{"compound": "Ca6Ge2Se3S5", "space_group": "R3m", "method": "a calculation of effective masses (r²SCAN on HSE06's structure, without spin-orbit coupling)", "mean hole mass [mₑ]": 0.23, "density-of-states mass of the electrons [mₑ]": 0.24, "electron mass in the lightest direction [mₑ]": 0.18, "electron mass in the heaviest direction [mₑ]": 0.31, "electrons' distance to the next band at their edge [eV]": 0.47, "density-of-states mass of the holes [mₑ]": 0.22}
{"compound": "double perovskite BaHoCo2O5", "space_group": "P4/mmm, #123", "method": "r2SCAN", "remark": "4f moments left out", "net moment [μB/atom]": 0.00}
{"compound": "La4OsBr4", "space_group": "C2/c, #15", "system": "temperature: 300", "method": "r2SCAN", "share of the heat-carrying phonons' scattering that is by four-phonon collisions at 300 K by the Boltzmann equation in r2SCAN [%]": 15, "free path beyond which half of the heat is carried at 300 K by the Boltzmann equation in r2SCAN [nm]": 5.0}
{"compound": "SrTl3", "space_group": "P63/mmc, #194", "method": "r2SCAN", "net moment [μB/atom]": 0.00}